Calculated properties

1. bare Cu(111), reaction RuCp2 → C10H9Ru* + H* (by C-H scission; RuCp2 = bis(cyclopentadienyl)ruthenium) at a full inhibitor layer of aniline (bound by aniline → C6H6N* + ½ H2; 5.4 per nm²), 1.48 nm² cell, gas at 10 Pa: transition-state theory on r2SCAN+rVV10 (remark: not checked against measurements; a surface atom is drawn up, over an unknown barrier; from a constrained structure, not a true saddle; the final products' energy is unknown; with estimated vibrations) log10 of the net turnover frequency in s⁻¹ at 150 °C, neglecting competing reactions -35.0, log10 of the net turnover frequency in s⁻¹ at 250 °C, neglecting competing reactions -28.2, log10 of the net turnover frequency in s⁻¹ at 350 °C, neglecting competing reactions -23.6
2. clean TiN(100), reaction C6H9* + H2 → hexyne + H* at a full inhibitor layer of 3-hexyne (bound by hexyne → C6H9* + ½ H2; 2.8 per nm²), lateral cell area 1.78 nm², under 10 Pa of gas: transition-state theory on rev-vdW-DF2//r2SCAN+rVV10 (remark: r2SCAN+rVV10 missed its lab check on layers' densities and losses; the loss may only thin the layer) log10 of the net turnover frequency in s⁻¹ at 150 °C, neglecting competing reactions -3.3, log10 of the net turnover frequency in s⁻¹ at 250 °C, neglecting competing reactions -2.2, log10 of the net turnover frequency in s⁻¹ at 350 °C, neglecting competing reactions -1.4, log10 of the net turnover frequency in s⁻¹ at 450 °C, neglecting competing reactions -0.9
3. clean (110) surface of tungsten, reaction Hf(NMe2)4 → C8H23HfN4* + H* (by C-H scission; Hf(NMe2)4 = tetrakis(dimethylamido)hafnium) at a full inhibitor layer of 3-hexyne (bound by hexyne → C6H9* + ½ H2; 3.4 per nm²), lateral cell area 1.48 nm², under 10 Pa of gas: transition-state theory on r2SCAN+rVV10 (remark: not checked against measurements; a product has no bond to the surface, and might desorb; an unconfirmed saddle; assumes that the H is carried off; with estimated vibrations) log10 of the net turnover frequency in s⁻¹ at 150 °C, neglecting competing reactions -17.9, log10 of the net turnover frequency in s⁻¹ at 250 °C, neglecting competing reactions -15.8, log10 of the net turnover frequency in s⁻¹ at 350 °C, neglecting competing reactions -14.3
4. amorphous SiO2 with 4.1 OH/nm², reaction HexSH → C6H13S* + H* (by S-H scission, opening one of the surface's Si-O bonds; HexSH = hexanethiol), lateral cell area 1.45 nm², under 10 Pa of gas: transition-state theory on optB88-vdW//r2SCAN+rVV10 (remark: r2SCAN+rVV10 missed its lab check on sticking probabilities; a lower path may exist; one patch of a glass that a learned potential made; the product can fall back, so it assumes a further step that takes 1 s; the saddle covers only part of the step; the slab has a lower form; with estimated vibrations) log10 of the net turnover frequency in s⁻¹ at 150 °C, neglecting competing reactions -11.5, log10 of the net turnover frequency in s⁻¹ at 250 °C, neglecting competing reactions -11.6, log10 of the net turnover frequency in s⁻¹ at 350 °C, neglecting competing reactions -12.0, log10 of the net turnover frequency in s⁻¹ at 450 °C, neglecting competing reactions -12.4
5. clean (110) surface of molybdenum, reaction MoO2Cl2 → MoO2Cl* + Cl* at a full inhibitor layer of acetic acid (bound by AcOH → C2H3O* + O* + ½ H2; 3.9 per nm²), lateral cell area 1.54 nm², under 10 Pa of gas: transition-state theory on r2SCAN+rVV10 (remark: not checked against measurements; the product can fall back, so it assumes a further step that takes 1 s; with estimated vibrations) log10 of the net turnover frequency in s⁻¹ at 250 °C, neglecting competing reactions -8.2, log10 of the net turnover frequency in s⁻¹ at 400 °C, neglecting competing reactions -6.4, log10 of the net turnover frequency in s⁻¹ at 550 °C, neglecting competing reactions -6.9
6. clean (0001) surface of ruthenium, reaction Hf(NEtMe)4 → C12H31HfN4* + H* (by C-H scission; Hf(NEtMe)4 = tetrakis(ethylmethylamido)hafnium) at a full inhibitor layer of butylphosphonic acid (bound by BuPO3H2 → PC4H10O3* + ½ H2; 5.7 per nm²), lateral cell area 1.57 nm², under 10 Pa of gas: transition-state theory on rev-vdW-DF2//r2SCAN+rVV10 (remark: not checked against measurements; a structure isn't fully relaxed; a surface atom is drawn up, over an unknown barrier; from a constrained structure, not a true saddle; its electronic state is in doubt; the final products' energy is unknown; the inhibitors move aside, over an unknown barrier; the reference layer relaxed to a lower form; with estimated vibrations) log10 of the net turnover frequency in s⁻¹ at 150 °C, neglecting competing reactions -106.1, log10 of the net turnover frequency in s⁻¹ at 250 °C, neglecting competing reactions -87.2, log10 of the net turnover frequency in s⁻¹ at 350 °C, neglecting competing reactions -74.3
7. Cu2O(100) with 5.6 bridging OH/nm² (model of native copper oxide), reaction HfCl4 → HfCl3* + Cl* at a full inhibitor layer of 3-hexyne (bound by hexyne + H* → C6H11*; 2.8 per nm²), less one molecule per cell,, lateral cell area 1.43 nm², under 10 Pa of gas: transition-state theory on HSE06-D3(BJ)//r2SCAN+rVV10 (remark: not checked against measurements; from a constrained structure, not a true saddle; the product can fall back, so it assumes a further step that takes 1 s; with estimated vibrations) log10 of the net turnover frequency in s⁻¹ at 150 °C, neglecting competing reactions 4.2, log10 of the net turnover frequency in s⁻¹ at 250 °C, neglecting competing reactions 4.1, log10 of the net turnover frequency in s⁻¹ at 350 °C, neglecting competing reactions 2.3
8. a-Si3N4 with 4.3 NH2/nm² and 4.3 NH/nm², reaction Mo(MeCp)(CO)2(NO) → Mo(MeCp)(CO)(NO)* + CO (Mo(MeCp)(CO)2(NO) = dicarbonyl(methylcyclopentadienyl)(nitrosyl)molybdenum) at a full inhibitor layer of acetic acid (bound by AcOH + NH2* → C2H3O2* + NH3; 4.3 per nm²), lateral cell area 1.16 nm², under 10 Pa of gas: transition-state theory on r2SCAN+rVV10 (remark: not checked against measurements; an unconfirmed saddle; its edge-sharing tetrahedra may be unusually reactive; one patch of a glass that a learned potential made; the slab has a lower form; with estimated vibrations) log10 of the net turnover frequency in s⁻¹ at 150 °C, neglecting competing reactions -23.0, log10 of the net turnover frequency in s⁻¹ at 250 °C, neglecting competing reactions -18.9, log10 of the net turnover frequency in s⁻¹ at 350 °C, neglecting competing reactions -16.1
9. amorphous Al2O3 with 7.2 OH/nm², reaction C2H5S* → C2H4 + S* + H* at a full inhibitor layer of ethanethiol (bound by EtSH + OH* → C2H5S* + H2O; 4.5 per nm²), surface cell area 1.11 nm²: transition-state theory on r2SCAN+rVV10 (remark: this method missed its lab check on layers' densities and losses; one patch of a glass that a learned potential made; the slab has a lower form; with estimated vibrations) log10 of the net turnover frequency in s⁻¹ at 150 °C, neglecting competing reactions -13.7, log10 of the net turnover frequency in s⁻¹ at 250 °C, neglecting competing reactions -8.5, log10 of the net turnover frequency in s⁻¹ at 350 °C, neglecting competing reactions -5.0, log10 of the net turnover frequency in s⁻¹ at 450 °C, neglecting competing reactions -2.4
10. amorphous HfO2 with 6.7 OH/nm², reaction GaMe3 → GaMe2* + Me* (GaMe3 = trimethylgallium), lateral cell area 1.19 nm², under 10 Pa of gas: transition-state theory on optB88-vdW//r2SCAN+rVV10 (remark: r2SCAN+rVV10 missed its lab check on sticking probabilities; one patch of a glass that a learned potential made; the product can fall back, so it assumes a further step that takes 1 s; with estimated vibrations) log10 of the net turnover frequency in s⁻¹ at 150 °C, neglecting competing reactions -6.1, log10 of the net turnover frequency in s⁻¹ at 250 °C, neglecting competing reactions -7.8, log10 of the net turnover frequency in s⁻¹ at 350 °C, neglecting competing reactions -8.9, log10 of the net turnover frequency in s⁻¹ at 450 °C, neglecting competing reactions -9.8
11. amorphous TiO2 with 4.1 OH/nm², reaction C6H11O* + H2 → C6H12O + H* at a full inhibitor layer of 3-hexyne (bound by hexyne + H* → C6H11*; 2.7 per nm²), lateral cell area 1.46 nm², under 10 Pa of gas: transition-state theory on HSE06-D3(BJ)//r2SCAN+rVV10 (remark: r2SCAN+rVV10 missed its lab check on layers' densities and losses; one patch of a glass that a learned potential made; the loss may only thin the layer) log10 of the net turnover frequency in s⁻¹ at 150 °C, neglecting competing reactions -17.8, log10 of the net turnover frequency in s⁻¹ at 250 °C, neglecting competing reactions -13.0, log10 of the net turnover frequency in s⁻¹ at 350 °C, neglecting competing reactions -10.1, log10 of the net turnover frequency in s⁻¹ at 450 °C, neglecting competing reactions -8.3
12. amorphous Ta2O5 with 4.7 OH per nm², reaction O-H* + MoO2Cl2 → O-MoO2Cl* + HCl at a full inhibitor layer of butanethiol (bound by BuSH + OH* → C4H9S* + H2O; 3.1 per nm²), 1.27 nm² cell, gas at 10 Pa: transition-state theory on ωB97M-V//r2SCAN+rVV10 (remark: not checked against measurements; one patch of a glass that a learned potential made; the slab has a lower form; with estimated vibrations) log10 of the net turnover frequency in s⁻¹ at 250 °C, neglecting competing reactions -2.9, log10 of the net turnover frequency in s⁻¹ at 400 °C, neglecting competing reactions -2.6, log10 of the net turnover frequency in s⁻¹ at 550 °C, neglecting competing reactions -2.4
13. amorphous MoO3 with 4.1 OH per nm² (a model of molybdenum's native oxide), reaction O-H* + MoO2Cl2 → O-MoO2Cl* + HCl at a full inhibitor layer of (dimethylamino)trimethylsilane (bound by SiMe3(NMe2) + H* → SiC3H9* + C2H7N; 2.7 per nm²), less one molecule per cell,, 1.46 nm² cell, gas at 10 Pa: transition-state theory on HSE06-D3(BJ)//r2SCAN+rVV10 (remark: not checked against measurements; a structure isn't fully relaxed; from a constrained structure, not a true saddle; one patch of a glass that a learned potential made; with estimated vibrations) log10 of the net turnover frequency in s⁻¹ at 250 °C, neglecting competing reactions 1.5, log10 of the net turnover frequency in s⁻¹ at 400 °C, neglecting competing reactions 1.0, log10 of the net turnover frequency in s⁻¹ at 550 °C, neglecting competing reactions 0.6
14. Si0.5Ge0.5(100), with OH on each dimer's Si and H on its Ge, on alternate sides of the row, reaction OH* + aniline → NHPh* + H2O, lateral cell area 1.22 nm², under 10 Pa of gas: transition-state theory on r2SCAN+rVV10 (remark: this method missed its lab check on sticking probabilities; one random arrangement of the alloy; with estimated vibrations) log10 of the net turnover frequency in s⁻¹ at 150 °C, neglecting competing reactions -11.6, log10 of the net turnover frequency in s⁻¹ at 250 °C, neglecting competing reactions -9.7, log10 of the net turnover frequency in s⁻¹ at 350 °C, neglecting competing reactions -8.3, log10 of the net turnover frequency in s⁻¹ at 450 °C, neglecting competing reactions -7.3
15. monoclinic ZrO2(-111), hydroxylated (4.5 bridging OH per nm²), reaction O-H* + Ru(tmm)(CO)3 → O-Ru(CO)3(tmm·H)* (Ru(tmm)(CO)3 = tricarbonyl(trimethylenemethane)ruthenium) at a full inhibitor layer of aniline (bound by aniline + OH* → C6H6N* + H2O; 2.3 per nm²), lateral cell area 1.33 nm², under 10 Pa of gas: transition-state theory on HSE06-D3(BJ)//r2SCAN+rVV10 (remark: not checked against measurements; from a constrained structure, not a true saddle; the product can fall back, so it assumes a further step that takes 1 s; the true top may be higher; with estimated vibrations) log10 of the net turnover frequency in s⁻¹ at 150 °C, neglecting competing reactions -14.7, log10 of the net turnover frequency in s⁻¹ at 250 °C, neglecting competing reactions -14.4, log10 of the net turnover frequency in s⁻¹ at 350 °C, neglecting competing reactions -14.3
16. Si(100)-(2×1) with H-Si-Si-H surface dimers (one H per dimer atom), reaction Hacac → C5H8O2* (in which the surface's Si-Si bond parts; Hacac = acetylacetone (enol)), lateral cell area 1.18 nm², under 10 Pa of gas: transition-state theory on HSE06-D3(BJ)//r2SCAN+rVV10 (remark: r2SCAN+rVV10 missed its lab check on sticking probabilities; the product can fall back, so it assumes a further step that takes 1 s; with estimated vibrations) log10 of the net turnover frequency in s⁻¹ at 150 °C, neglecting competing reactions -14.4, log10 of the net turnover frequency in s⁻¹ at 250 °C, neglecting competing reactions -11.8, log10 of the net turnover frequency in s⁻¹ at 350 °C, neglecting competing reactions -10.0, log10 of the net turnover frequency in s⁻¹ at 450 °C, neglecting competing reactions -9.2